compound & symmetry & method & avg. NN distance at the Ag site (6 neighbors) [Å] \\
\hline
monoclinic AgBiCl4 & C2/m, No. 12 & PBE+D3(BJ) & 2.794 \\
AgCrO2 & C2/m & GGA-PBE & 2.690 \\